Simulation summary

Compound  Space group  measured  Theory  Remark  Result
Cr2FeSe4  No. 12  ordered moment = 3.4 μB (monoclinic, for Fe, neutron diffraction)  r2SCAN  -  max. atomic moment 3.40 μB; Js 0.00 T; energy by which FM order is favored over the best competing order -25 meV per magnetic atom
ThV2O6  P4/mmm  -  r2SCAN  the magnetic order is undecided  max. atomic moment 0.80 μB; Js 0.21 T; magnitude of the spin polarization at the Fermi level 100 %; energy by which FM order is favored over the best competing order 2 meV per magnetic atom
MnLuRbSe3  No. 63  -  r2SCAN+rVV10  -  max. atomic moment 4.10 μB; Js 0.00 T; energy by which FM order is favored over the best competing order -83 meV per magnetic atom
MnLi3NH2  No. 129  -  r2SCAN+rVV10  -  max. atomic moment 3.49 μB; Js 0.00 T; energy by which FM order is favored over the best competing order -927.6 meV per magnetic atom
MnNi6O7  No. 148  -  r2SCAN+U  -  max. atomic moment 4.18 μB; Js 0.00 T; energy by which FM order is favored over the best competing order -98 meV per magnetic atom
SrCrHO2  P42/mmc  -  r2SCAN+rVV10  -  max. atomic moment 2.19 μB; Js 0.00 T; energy by which FM order is favored over the best competing order -167 meV per magnetic atom
CuFeNa2As2  No. 72  -  r2SCAN+rVV10  -  max. atomic moment 3.06 μB; Js 0.00 T; magnitude of the spin polarization at the Fermi level 0.0 %; energy by which FM order is favored over the best competing order -208 meV per magnetic atom
Eu2C6SF  P3m1  -  r2SCAN  -  max. atomic moment 6.75 μB; Js 1.18 T; magnitude of the spin polarization at the Fermi level 44 %; energy by which FM order is favored over the best competing order 3 meV per magnetic atom
Mn2CoTlO6  No. 162  -  r2SCAN  -  max. atomic moment 2.52 μB; Js 0.00 T; energy by which FM order is favored over the best competing order -14 meV per magnetic atom
FeF4 (iron tetrafluoride)  No. 14  -  r2SCANh  -  max. atomic moment 3.10 μB; Js 0.00 T; energy by which FM order is favored over the best competing order -21 meV per magnetic atom
Mn3CoN  Pm-3m  -  r2SCAN  -  max. atomic moment 3.11 μB; Js 2.37 T; magnitude of the spin polarization at the Fermi level 36 %; energy by which FM order is favored over the best competing order 19 meV per magnetic atom
V2NaO2F5  No. 139  -  r2SCAN+rVV10  -  max. atomic moment 0.72 μB; Js 0.00 T; energy by which FM order is favored over the best competing order -19 meV per magnetic atom
Ta2S4I  No. 164  -  r2SCAN+rVV10  -  max. atomic moment 0.30 μB; Js 0.10 T; magnitude of the spin polarization at the Fermi level 43 %; energy by which FM order is favored over the best competing order 0.0 meV per magnetic atom
Rh2MnHf  No. 123  -  r2SCAN  -  max. atomic moment 4.14 μB; Js 0.00 T; magnitude of the spin polarization at the Fermi level 0.0 %; energy by which FM order is favored over the best competing order -9 meV per magnetic atom
MnZrAs  No. 129  -  r2SCAN  -  max. atomic moment 2.63 μB; Js 0.57 T; magnitude of the spin polarization at the Fermi level 1 %; energy by which FM order is favored over the best competing order 13.2 meV per magnetic atom
Fe2GeO5  No. 1  -  r2SCAN+U  -  max. atomic moment 3.95 μB; Js 0.72 T; energy by which FM order is favored over the best competing order -134 meV per magnetic atom
Y2Co2In  Cmmm  -  r2SCAN  -  max. atomic moment 1.55 μB; Js 0.00 T; magnitude of the spin polarization at the Fermi level 0.0 %; energy by which FM order is favored over the best competing order -35 meV per magnetic atom
V3Fe2O8  No. 36  -  r2SCAN+U+rVV10  -  max. atomic moment 3.97 μB; Js 0.00 T; energy by which FM order is favored over the best competing order -42 meV per magnetic atom
HfCrF6  No. 139  -  r2SCAN  -  max. atomic moment 3.15 μB; Js 0.00 T; energy by which FM order is favored over the best competing order -1 meV per magnetic atom
MnPd2F6  Cmmm  -  r2SCAN+U  -  max. atomic moment 4.22 μB; Js 0.00 T; energy by which FM order is favored over the best competing order -76 meV per magnetic atom
ReCrW2B4  No. 25  -  r2SCAN  -  max. atomic moment 1.97 μB; Js 0.00 T; magnitude of the spin polarization at the Fermi level 0.0 %; energy by which FM order is favored over the best competing order -30 meV per magnetic atom
Mn3Ni3Li4O10  No. 2  -  r2SCAN+rVV10  -  max. atomic moment 3.22 μB; Js 0.47 T; energy by which FM order is favored over the best competing order -63 meV per magnetic atom
Zn2MnAs2  No. 59  -  r2SCAN+rVV10  -  max. atomic moment 3.91 μB; Js 0.00 T; energy by which FM order is favored over the best competing order -440 meV per magnetic atom
Tl5RhGd  No. 123  -  r2SCAN  -  max. atomic moment 7.20 μB; Js 0.00 T; magnitude of the spin polarization at the Fermi level 0.0 %; energy by which FM order is favored over the best competing order -27 meV per magnetic atom